Calculations on a gain peak (mostly the O-H stretch of weakly hydrogen-bonded OH bonded to Si) in the infrared difference spectrum (after less before, reacting groups only, field normal to the surface, 20 cm-1 line width) of the step O-H* + SiH3(NiPr2) → O-SiH3* + HNiPr2 on a-SiO2 (4.1 OH/nm²) (simulation cell of 1.5 nm²) with r²SCAN+rVV10 (remark: such values missed their lab check in r2SCAN+rVV10; one small patch, and a learned potential made the glass; the product may have lower forms) yield a harmonic wavenumber of 3753 cm-1.